Calculated properties

Formula  Space group  Theory  Result
Na2Pb3ZrS6  C2/m, monoclinic  r²SCAN  shortest Zr–S bond length 2.59 angstrom; shortest Pb–S bond length 2.84 angstrom; shortest Na–S bond length 2.87 angstrom
Mn7Pd9  I4/mmm, tetragonal  r²SCAN  shortest Mn–Pd bond length 2.66 angstrom
Sc2CoGe3  Cm, monoclinic  r²SCAN  shortest Co–Ge bond length 2.26 angstrom; shortest Sc–Ge bond length 2.75 angstrom
Pb2Cd3(SeO3)4I2  P2/c  r²SCAN  shortest Se–O bond length 1.68 angstrom; shortest Cd–O bond length 2.28 angstrom; shortest Pb–O bond length 2.41 angstrom; shortest Pb–I bond length 3.45 angstrom
Fe3B2  P4/mbm, tetragonal  r²SCAN  dNN(B–B) 1.80 angstrom; shortest Fe–B bond length 2.18 angstrom
MgIn2Ga  P4/mmm, tetragonal  r²SCAN  dNN(In–In) 3.15 angstrom; shortest Mg–Ga bond length 3.15 angstrom
Li2La2Sb2O  I4/mmm, tetragonal  r²SCAN  shortest Li–O bond length 2.30 angstrom; shortest La–O bond length 2.33 angstrom; shortest Li–Sb bond length 3.15 angstrom
Y4CS3  Cmmm  r²SCAN  shortest Y–C bond length 2.52 angstrom; shortest Y–S bond length 2.73 angstrom
C7H8ClN3O4  Cc, monoclinic  r²SCAN+rVV10  shortest H–N bond length 1.02 angstrom; shortest H–O bond length 1.06 angstrom; shortest C–H bond length 1.08 angstrom; shortest C–O bond length 1.23 angstrom; shortest O–N bond length 1.23 angstrom; shortest C–N bond length 1.33 angstrom
C5H11NO5  Cc, monoclinic  r²SCAN+rVV10  shortest H–O bond length 0.98 angstrom; shortest H–N bond length 1.04 angstrom; shortest C–H bond length 1.09 angstrom; shortest C–O bond length 1.22 angstrom
Rh3S8  R-3, rhombohedral  r²SCAN  dNN(S–S) 2.08 angstrom; shortest Rh–S bond length 2.38 angstrom
Ba3Pd2ScO9  P-3m1  r²SCAN  shortest Pd–O bond length 1.96 angstrom; shortest Sc–O bond length 2.09 angstrom; shortest Ba–O bond length 2.83 angstrom
C8H8Br2CoN2S2  C2/c  r²SCAN+rVV10  shortest Co–Br bond length 2.38 angstrom
KAgMn2Br6  C2/c, monoclinic  r²SCAN+U+rVV10  shortest Mn–Br bond length 2.49 angstrom; shortest Ag–Br bond length 2.60 angstrom; shortest K–Br bond length 3.16 angstrom
Cu5Ag2  I4/mmm, tetragonal  r²SCAN  dNN(Cu–Cu) 2.47 angstrom; shortest Cu–Ag bond length 2.70 angstrom
RbTl2IF2  P21/m  r²SCAN+rVV10  shortest Tl–F bond length 2.41 angstrom; shortest Rb–F bond length 2.72 angstrom; shortest Tl–I bond length 3.33 angstrom